DFT results

| Compound | Case | Functional | Remark | log10 of the ratio of the uptake rate on W(110) to that on Si$_3$N$_4$ at 150 °C | log10 of the ratio of the uptake rate on W(110) to that on Si$_3$N$_4$ at 250 °C |
|---|---|---|---|---|---|
| pristine W(110) compared with an amorphous Si$_3$N$_4$ surface carrying 4.3 NH$_2$ and 4.3 NH groups per nm² | initial uptake of HfCl4 after the inhibitor trichloro(propyl)silane (100 Pa; a full layer wherever it stays), precursor at 10 Pa | transition-state theory on r2SCAN+rVV10 (no better than guessing on published processes) | this method missed its lab check on sticking probabilities; first steps on ideal surfaces, not a film's selectivity; one patch of a glass that a learned potential made; the slab has a lower form; this approach missed its lab check on selectivity; uptake on Si3N4 may be too high; uptake on W(110) is rough | 22.2 | 19.0 |